Calculated properties

Within r²SCAN, a self-localized electron in Cd(HF)(AsF₆)₂ in P2₁/c, no. 14 is found to have a trapping energy E_trap of 1.56 eV, a trap level below the conduction band edge of 4.37 eV, an energy cost of the lattice distortion of 2.81 eV and an activation energy for hopping of 0.98 eV.
Within r²SCAN+rVV10, hole self-trapping in chalcopyrite MgSnAs₂ (remark: no self-trapped carrier was found) is found to have a trapping energy E_trap of 0.00 eV.